DFT results

compound & system & functional & remark & result \\
\hline
Pm-3m Fe4N(110) on Pnma GeSe(001) & - & r²SCAN+rVV10 & this method failed a lab check: work of separation & separation work 1.95 J/m2 \\
amorphous Hf0.9Y0.1O1.67N0.19 on 4H-SiC & - & dielectric-dependent PBE0 & a learned potential made the glass & theoretical energy gap of the insulator 5.245 eV \\
cubic beryllium telluride (110) with a tetragonal copper indium sulfide (110) overlayer & - & r²SCAN+rVV10 with dielectric-dependent hybrid r²SCAN band edges & this method missed its lab check & barrier height for electrons going from BeTe to CuInS2 -1.75 eV \\
F-43m CuI(110) on P-4m2 AlInAs2(112) [zincblende (110)], fit 2 & - & r²SCAN+rVV10 with dielectric-dependent hybrid r²SCAN band edges & not checked against measurements & barrier height for holes going from CuI to AlInAs2 -0.27 eV; barrier height for electrons going from AlInAs2 to CuI 1.07 eV \\
crystalline W3Ni electrode on hafnium oxide, interfacial oxygen 7 nm⁻² & - & DFT-r2SCAN & a learned potential made the glass & separated-electrode WF 5.481 eV; unrelaxed W_sep 2.503 J/m2 \\
substitutional La on the Ti site at the C49-TiSi2(131)/Si(111) interface & 1.3×10¹⁴ per cm² & DFT-HSE06 & an idealized interface; the same calculation in r2SCAN failed its lab check & ΔE_seg from C49-TiSi2 -3.30 eV; change in n-type Schottky barrier height (doped − undoped) -0.14 eV \\
film of hexagonal titanium(0001) on cubic rubidium chloride (100) & - & r²SCAN+rVV10 & this method failed a lab check: work of separation & separation work 0.51 J/m2 \\
H as an interstitial at the interface of Ti(0001) on 4H-SiC(0001) & 3.05×10¹⁴ per cm² & DFT-HSE06 & the contact is strongly strained; an idealized interface; the same calculation in r2SCAN failed its lab check on Si and Ge & E(interstitial at interface) − E(main interface site) 0.00 eV; interstitial energy in the titanium interior with respect to the main interface site 0.12 eV \\
film of cubic magnesium stannide (110) on orthorhombic lanthanum lutetium oxide (100) & - & r²SCAN+rVV10 & - & separation work 1.09 J/m2; shortest film–substrate distance 1.99 angstrom; interfacial dipole 1.88 eV \\
film of tetragonal titanium hydride (112) on cubic lead sulfide (100) & - & r²SCAN+rVV10 & this method failed a lab check: work of separation & separation work 1.19 J/m2 \\
largely disordered IrMg electrode on alumina, interfacial oxygen 7 nm⁻² & - & r²SCAN with HSE06 band edges & a learned potential made the glass; doubtful & hole injection barrier 4.265 eV \\
film of trigonal CaZn2P2(0001) on orthorhombic barium titanate (100) & - & r²SCAN+rVV10 & - & separation work 0.83 J/m2; shortest film–substrate distance 2.03 angstrom; interfacial dipole 0.30 eV \\
film of cubic titanium nitride (100) on cubic PtAl(100) & - & r²SCAN+rVV10 & - & separation work 1.62 J/m2; shortest film–substrate distance 2.00 angstrom; work function difference (TiN minus PtAl) -1.62 eV \\
tetragonal magnesium germanium arsenide (001) with a tetragonal zinc tin arsenide (100) overlayer & - & r²SCAN+rVV10 with HSE06 band edges & not checked against measurements & barrier height for holes going from ZnSnAs2 to MgGeAs2 0.32 eV; barrier height for electrons going from MgGeAs2 to ZnSnAs2 -0.55 eV \\
In0.4375Al0.375Ga0.1875As/Al0.25Ga0.75As0.6875Sb0.3125 on InP(001) & - & HSE06+SOC & - & barrier height for electrons going from In0.4375Al0.375Ga0.1875As to Al0.25Ga0.75As0.6875Sb0.3125 0.199 eV; barrier height for holes going from In0.4375Al0.375Ga0.1875As to Al0.25Ga0.75As0.6875Sb0.3125 -0.414 eV; theoretical band gap of In0.4375Al0.375Ga0.1875As 1.199 eV; theoretical band gap of Al0.25Ga0.75As0.6875Sb0.3125 0.985 eV \\
crystalline Mo3Nb electrode on hafnium oxide, interfacial oxygen 7 nm⁻² & - & r²SCAN with HSE06 band edges & a learned potential made the glass; doubtful & hole injection barrier 3.534 eV \\
Ti3Rh5/germanium(111) contact & - & DFT-r2SCAN & - & interface energy 0.57 J/m2 \\
P4/nmm Bi2OS2(001) on P21/m HfSe3(001) & - & r²SCAN+rVV10 & - & separation work 0.32 J/m2; shortest film–substrate distance 3.64 angstrom; interfacial dipole 0.10 eV \\
Ni(001) on MoO3(100) (molybdite structure) & - & r²SCAN+rVV10 & - & equilibrium interface separation d_eq 1.46 angstrom \\
substitutional Al on the Si site at the ScSi(010)/Si(001) interface & 1.69×10¹⁴ per cm² & DFT-r2SCAN & a nearly equal site gives another shift; the Fermi level reaches a band edge; a lone dopant may differ; an idealized interface; this method failed its lab check & electron injection barrier at the contact 0.02 eV; φ_B,p 0.76 eV \\
film of hexagonal hafnium diboride (0001) on indium monoselenide (0001) [P6_3/mmc] & - & r²SCAN+rVV10 & this method failed a lab check: work of separation & separation work 2.17 J/m2 \\
cubic gallium antimonide (110) with a cubic cadmium selenide (110) overlayer & - & r²SCAN+rVV10 with dielectric-dependent hybrid r²SCAN band edges & this method missed its lab check & barrier height for electrons going from GaSb to CdSe -0.45 eV \\
CdS0.0625Se0.9375/Cd0.6875Mg0.3125Se interface (substrate: ZnTe(001)) & - & HSE06+SOC & - & barrier height for electrons going from CdS0.0625Se0.9375 to Cd0.6875Mg0.3125Se 0.349 eV; barrier height for holes going from CdS0.0625Se0.9375 to Cd0.6875Mg0.3125Se 0.175 eV; theoretical band gap of CdS0.0625Se0.9375 1.413 eV; theoretical band gap of Cd0.6875Mg0.3125Se 1.937 eV \\
cubic boron arsenide (110) contacted by cubic gold(110) & - & r²SCAN+rVV10 with HSE06 band edges & this method failed a lab check: a barrier's change between two metals on one substrate & electron injection barrier 1.37 eV; hole injection barrier 0.38 eV \\